Q: What does PBE give for ordered HgS0.5Se0.5 [#166] (remark: doubtful)?
A: The D(E) averaged from about 0.2 eV below to about 0.2 eV above EF is 0.437 states/eV per atom.

Task: estimate the PBEsol result for Sr2PbTiO6 [#123].
Answer: C13 84.12 GPa, C33 276.4 GPa and C44 70.51 GPa

Task: estimate the Stillinger-Weber (force field) result for a 2D sheet of WS2 (remark: without LO-TO splitting).
Answer: maximum zone-center phonon frequency (no LO-TO splitting) 486 cm^-1

Task: estimate the PET-OMat-S (machine-learned potential) result for BaPI [#9].
Answer: shear modulus (VRH average) 9.09 GPa and Hill Young's modulus EH 24.41 GPa

Q: What does PBE+D3(BJ) give for Hf3S3Te2Se [#157]?
A: The calculated electronic band gap is 0.00 eV.

Q: What does PBEsol give for ordered Na0.5Li0.5Cl [#38]?
A: The effective mass of electrons is 0.44 m_e.

Task: estimate the LDA result for a 2D sheet of Zr2SSe2Te (in-plane εxx = εyy = +2%) (remark: doubtful).
Answer: D(E) averaged from about 0.2 eV below to about 0.2 eV above EF 0.090 states/eV per atom

Q: What does PBEsol give for In5Cl9 [#167] (-1.2% biaxial strain parallel to (0001)) (remark: doubtful)?
A: The hole eff. mass (directional harmonic avg.) is 2.196 m_e.

Task: estimate the vdW-DF-C09 result for CrVS4 [P-6m2].
Answer: calculated electronic band gap 0.00 eV

Task: estimate the PET-OMat-S (machine-learned potential) result for TiTa2Al9 [#69] (+0.5% biaxial strain parallel to (001)).
Answer: volume per atom 16.1 Å³ per atom

Q: What does PBE+U give for Mn2AlO3F [#62]?
A: The net spin moment is 0.00 μ_B/atom.

Q: What does PET-OMat-S (machine-learned potential) give for RuCoNiAl6 [#44]?
A: The shear modulus (VRH average) is 39.31 GPa and the Hill Young's modulus EH is 105.9 GPa.

Task: estimate the PBEsol result for NiAu2O4 [#88] (remark: doubtful).
Answer: D(E) averaged from about 0.4 eV below to about 0.4 eV above EF 0.413 states/eV per atom

Task: estimate the PBE+D3(BJ) result for Al4Se3S [P3m1] (remark: doubtful).
Answer: volume per atom 23.7 Å³ per atom

Q: What does PET-OMat-S+D3(BJ) (machine-learned potential) give for Cd7S5Se2 [#160]?
A: The volume per atom is 26.2 Å³ per atom.

Q: What does PBEsol give for KLaNbRuO6 [F-43m] (-3% uniaxial strain along [111]) (remark: doubtful)?
A: The D(E) averaged from about 0.2 eV below to about 0.2 eV above EF is 0.386 states/eV per atom, the electron spin polarization in an energy window around EF is -28.40 % and the maximum local spin moment is 0.485 μB.